DFT results

| Compound | Space group | System | Theory | Valence band maximum below the vacuum level [eV] |
|---|---|---|---|---|
| tungsten(VI) oxide (WO3) | Pbcm | (001) facet, terminated by half a layer of O over WO2, from the bulk band edges | r2SCAN | 7.88 |
| MgP2 | P43212 | (100) facet, terminated by P over P and Mg, from the bulk band edges | HSE06 | 5.41 |
| C2AS (Ca2Al2SiO7) | P21 | (001) facet, terminated by O over CaSiO, from the bulk band edges | HSE06 | 7.99 |
| CdBeTe2 | Pmc21 | (110) facet, terminated by CdBeTe over Te, from the bulk band edges | HSE06 | 5.43 |
| Ba3MgRu2O9 | P63/mmc | (0001) facet, terminated by half a layer of Mg over 3 O, from the bulk band edges | r2SCAN | 3.98 |
| RbNaLi6Si2O8 | C2/m | (001) surface, ending in Rb over 2 O, from the bulk band edges | HSE06 | 4.92 |
| C10H18Cu2N4O10 | P-1 | (010) facet, terminated by half a layer of H over half a layer of H and O, from the bulk band edges | r2SCAN+rVV10 | 5.40 |
| potassium hexahydroxoplumbate(IV) (K2Pb(OH)6) | R-3 | (10-11) facet, terminated by H over O, from the bulk band edges | r2SCAN | 6.14 |